Computed values

monoclinic AgScV2O7 (No. 5), 300 K by DFT (r2SCAN) => phonon frequency at 50% of cumulative κ_lat (grain size 100 nm) 104 cm-1, phonon frequency at 90% of cumulative κ_lat (grain size 100 nm) 342 cm-1